First-principles data

Calculations on rutile-type nickelous fluoride with DFT-PBEsol (remark: not the ground state) yield a magnetic moment per atom of 0.7 Bohr magnetons per atom.